YTa3O9 in P1 by DFT (r2SCAN) -> K/G 2.15, longitudinal wave velocity 6.06 km s⁻¹, transverse sound velocity 3.25 km s⁻¹, average sound speed v_avg 3.63 km s⁻¹, θD 453 K, minimum phonon thermal conductivity 1.2 W/mK
tetragonal Bi2Ni4Sb2Zr3 in I-42m, No. 121 by DFT (r2SCAN) -> K/G 1.76, longitudinal wave velocity 4.79 km s⁻¹, transverse sound velocity 2.73 km s⁻¹, average sound speed v_avg 3.03 km s⁻¹, θD 328 K, minimum phonon thermal conductivity 0.76 W/mK
monoclinic HfRuZr4 in C2/m, No. 12 by DFT (r2SCAN) (remark: metallic, and in good metals electrons carry most of the heat) -> K/G 2.08, longitudinal wave velocity 4.71 km s⁻¹, transverse sound velocity 2.55 km s⁻¹, average sound speed v_avg 2.84 km s⁻¹, θD 307 K, minimum phonon thermal conductivity 0.72 W/mK
orthorhombic Ca3Ga2P4 in Pnnm, No. 58 by DFT (r2SCAN) -> K/G 1.47, longitudinal wave velocity 5.83 km s⁻¹, transverse sound velocity 3.49 km s⁻¹, average sound speed v_avg 3.86 km s⁻¹, θD 410 K, minimum phonon thermal conductivity 0.91 W/mK
tetragonal PdPt6Rh in P4/mmm, No. 123 by DFT (r2SCAN) (remark: metallic, and in good metals electrons carry most of the heat) -> K/G 3.01, longitudinal wave velocity 4.34 km s⁻¹, transverse sound velocity 2.08 km s⁻¹, average sound speed v_avg 2.34 km s⁻¹, θD 282 K, minimum phonon thermal conductivity 0.77 W/mK
tetragonal MnO10Pa4 in I4/m, No. 87 by DFT (r2SCAN) (remark: metallic, and in good metals electrons carry most of the heat) -> K/G 2.55, longitudinal wave velocity 5.54 km s⁻¹, transverse sound velocity 2.81 km s⁻¹, average sound speed v_avg 3.15 km s⁻¹, θD 399 K, minimum phonon thermal conductivity 1.1 W/mK
rhombohedral SSi3Te4Y8 in R-3m, No. 166 by r2SCAN+rVV10 (remark: metallic, and in good metals electrons carry most of the heat) -> K/G 1.52, longitudinal wave velocity 5.02 km s⁻¹, transverse sound velocity 2.97 km s⁻¹, average sound speed v_avg 3.29 km s⁻¹, θD 328 K, minimum phonon thermal conductivity 0.68 W/mK
monoclinic ordered In0.5Ga0.5 in P21/m, No. 11 by DFT (r2SCAN) (remark: metallic, and in good metals electrons carry most of the heat) -> K/G 4.00, longitudinal wave velocity 3.09 km s⁻¹, transverse sound velocity 1.34 km s⁻¹, average sound speed v_avg 1.51 km s⁻¹, θD 160 K, minimum phonon thermal conductivity 0.40 W/mK
orthorhombic ordered LaGe1.5Si0.5 in Imm2, No. 44 by DFT (r2SCAN) (remark: metallic, and in good metals electrons carry most of the heat) -> K/G 3.76, longitudinal wave velocity 3.95 km s⁻¹, transverse sound velocity 1.75 km s⁻¹, average sound speed v_avg 1.97 km s⁻¹, θD 205 K, minimum phonon thermal conductivity 0.50 W/mK
ScFeGa in Imma by DFT (r2SCAN) (remark: metallic, and in good metals electrons carry most of the heat) -> K/G 1.64, longitudinal wave velocity 5.63 km s⁻¹, transverse sound velocity 3.26 km s⁻¹, average sound speed v_avg 3.62 km s⁻¹, θD 430 K, minimum phonon thermal conductivity 1.1 W/mK
tetragonal CRh2RuY in P4/mmm, No. 123 by DFT (r2SCAN) (remark: metallic, and in good metals electrons carry most of the heat) -> K/G 2.29, longitudinal wave velocity 6.03 km s⁻¹, transverse sound velocity 3.17 km s⁻¹, average sound speed v_avg 3.54 km s⁻¹, θD 435 K, minimum phonon thermal conductivity 1.2 W/mK
tetragonal CaCu3Y2 in P4/mmm, No. 123 by DFT (r2SCAN) (remark: metallic, and in good metals electrons carry most of the heat) -> K/G 1.92, longitudinal wave velocity 4.36 km s⁻¹, transverse sound velocity 2.42 km s⁻¹, average sound speed v_avg 2.69 km s⁻¹, θD 289 K, minimum phonon thermal conductivity 0.67 W/mK
monoclinic AgPd4Sc in C2/m, No. 12 by DFT (r2SCAN) (remark: metallic, and in good metals electrons carry most of the heat) -> K/G 2.97, longitudinal wave velocity 4.64 km s⁻¹, transverse sound velocity 2.24 km s⁻¹, average sound speed v_avg 2.52 km s⁻¹, θD 298 K, minimum phonon thermal conductivity 0.80 W/mK
Ni3Zn2In in P4/mmm by DFT (r2SCAN) (remark: metallic, and in good metals electrons carry most of the heat) -> K/G 4.40, longitudinal wave velocity 4.72 km s⁻¹, transverse sound velocity 1.97 km s⁻¹, average sound speed v_avg 2.23 km s⁻¹, θD 284 K, minimum phonon thermal conductivity 0.88 W/mK
AgCrF6 in P-1 by r2SCAN+U -> K/G 1.82, longitudinal wave velocity 3.47 km s⁻¹, transverse sound velocity 1.95 km s⁻¹, average sound speed v_avg 2.17 km s⁻¹, θD 276 K, minimum phonon thermal conductivity 0.75 W/mK
tetragonal FeNi2Zn in I4/mmm, No. 139 by DFT (r2SCAN) (remark: metallic, and in good metals electrons carry most of the heat) -> K/G 2.30, longitudinal wave velocity 5.77 km s⁻¹, transverse sound velocity 3.03 km s⁻¹, average sound speed v_avg 3.38 km s⁻¹, θD 447 K, minimum phonon thermal conductivity 1.3 W/mK
orthorhombic CuInTe3Zr in Cmcm, No. 63 by r2SCAN+rVV10 -> K/G 1.80, longitudinal wave velocity 3.06 km s⁻¹, transverse sound velocity 1.73 km s⁻¹, average sound speed v_avg 1.92 km s⁻¹, θD 191 K, minimum phonon thermal conductivity 0.40 W/mK
orthorhombic BiCr2O8Ti in Cmmm, No. 65 by r2SCAN+U (remark: metallic, and in good metals electrons carry most of the heat) -> K/G 2.10, longitudinal wave velocity 7.37 km s⁻¹, transverse sound velocity 3.98 km s⁻¹, average sound speed v_avg 4.44 km s⁻¹, θD 597 K, minimum phonon thermal conductivity 1.7 W/mK
tetragonal CoLa4Sn2 in I4/mmm, No. 139 by DFT (r2SCAN) (remark: metallic, and in good metals electrons carry most of the heat) -> K/G 1.90, longitudinal wave velocity 3.77 km s⁻¹, transverse sound velocity 2.09 km s⁻¹, average sound speed v_avg 2.33 km s⁻¹, θD 219 K, minimum phonon thermal conductivity 0.44 W/mK
Ta3Nb2Al in Cmmm by DFT (r2SCAN) (remark: metallic, and in good metals electrons carry most of the heat) -> K/G 2.89, longitudinal wave velocity 4.72 km s⁻¹, transverse sound velocity 2.30 km s⁻¹, average sound speed v_avg 2.58 km s⁻¹, θD 295 K, minimum phonon thermal conductivity 0.77 W/mK
orthorhombic Ag3BaGa in Fmm2, No. 42 by DFT (r2SCAN) (remark: metallic, and in good metals electrons carry most of the heat) -> K/G 5.25, longitudinal wave velocity 3.08 km s⁻¹, transverse sound velocity 1.20 km s⁻¹, average sound speed v_avg 1.36 km s⁻¹, θD 140 K, minimum phonon thermal conductivity 0.37 W/mK
monoclinic Sc7Y3 in C2/m, No. 12 by DFT (r2SCAN) (remark: metallic, and in good metals electrons carry most of the heat) -> K/G 1.68, longitudinal wave velocity 4.98 km s⁻¹, transverse sound velocity 2.87 km s⁻¹, average sound speed v_avg 3.19 km s⁻¹, θD 313 K, minimum phonon thermal conductivity 0.65 W/mK
triclinic MgO4V2 in P1, No. 1 by r2SCAN+U -> K/G 2.52, longitudinal wave velocity 8.04 km s⁻¹, transverse sound velocity 4.10 km s⁻¹, average sound speed v_avg 4.59 km s⁻¹, θD 620 K, minimum phonon thermal conductivity 1.9 W/mK
monoclinic Nb2PtS4Se2 in C2/m, No. 12 by r2SCAN+rVV10 (remark: metallic, and in good metals electrons carry most of the heat) -> K/G 1.76, longitudinal wave velocity 3.61 km s⁻¹, transverse sound velocity 2.05 km s⁻¹, average sound speed v_avg 2.28 km s⁻¹, θD 248 K, minimum phonon thermal conductivity 0.57 W/mK